Calculated properties

[r2SCAN] Ga₄SiO₈ in C2/m, No. 12 (remark: the crystal is unstable): reaction exothermicity with solid nickel = 0.06 eV per Ni atom
[r²SCAN+rVV10 with HSE06 band edges] Fm-3m CaTe(100) on P4mm PbTiO3(100): valence band offset ΔE_v (positive if lower in PbTiO₃) = 2.16 eV, conduction band offset ΔE_c (positive if lower in PbTiO₃) = 1.33 eV
[r2SCAN] Hf₂CN in R-3m, No. 166: bulk modulus B_0 = 264 GPa
[r2SCAN] a-Y₀.₈In₀.₂O₁.₅/4H-SiC (remark: a learned potential made the glass): insulator density = 5.25 g/cm³, ε_inf (insulator) = 3.85
[r²SCAN+rVV10] fcc platinum(100) on cubic potassium tantalate (100): closest atomic contact across the interface = 2.07 angstrom, interfacial dipole = 3.38 eV
[DD-RSH-CAM with spin-orbit coupling] Ca₂Pd₃O₈ (calcium palladium oxide) in R-3m, No. 166: calculated E_g^dir − E_g (DD-RSH-CAM) = 0.03 eV
[r²SCAN+rVV10] R-3m Bi2Se3(0001) on R3m InSe(0001): W_sep = 0.274 J/m², closest atomic contact across the interface = 3.75 angstrom, interfacial dipole = -0.0280 eV
[r²SCAN+rVV10 with HSE06 band edges] tetragonal ditungsten boride (001) on a hexagonal molybdenum diselenide (0001) substrate (remark: this method failed a lab check: a barrier's change between two metals on one substrate): n-type Schottky barrier height = 0.574 eV, p-type Schottky barrier height = 0.827 eV
[r²SCAN+rVV10 with HSE06 band edges] potassium(110)/baddeleyite-type zirconia(111) stack: n-type Schottky barrier height = 0.299 eV
[r²SCAN+rVV10 with HSE06 band edges] hexagonal carbon(0001) on a rhombohedral CaPdF₆(01-12) substrate (remark: this method failed a lab check: a barrier's change between two metals on one substrate): n-type Schottky barrier height = 0.657 eV, p-type Schottky barrier height = 3.78 eV
[r²SCAN+rVV10] tetragonal zirconia(001) on cubic strontium oxide (100): W_sep = 1.14 J/m², closest atomic contact across the interface = 2.61 angstrom, interfacial dipole = 2.34 eV
[r²SCAN with HSE06 band edges] Zr2Si on Si(110): n-type Schottky barrier height = 0.343 eV, p-type Schottky barrier height = 0.776 eV
[r²SCAN+rVV10 with HSE06 band edges] rhombohedral copper gallium oxide (01-12)/half-Heusler niobium iron antimonide (100) interface: valence band offset ΔE_v (positive if lower in NbFeSb) = -1.33 eV, conduction band offset ΔE_c (positive if lower in NbFeSb) = -0.148 eV
[r²SCAN+rVV10 with HSE06 band edges] cubic sodium selenide (111)/cubic sodium sulfide (111) interface: valence band offset ΔE_v (positive if lower in Na₂S) = 0.623 eV, conduction band offset ΔE_c (positive if lower in Na₂S) = -0.0154 eV
[r2SCAN] ZnIn₂SnO₆ (zinc indium tin oxide) in R3, No. 146: bulk modulus B_0 = 166 GPa
[r²SCAN+rVV10] rhombohedral KErTe₂(10-11) on cubic indium phosphide (110): W_sep = 0.417 J/m², closest atomic contact across the interface = 2.50 angstrom, interfacial dipole = -1.13 eV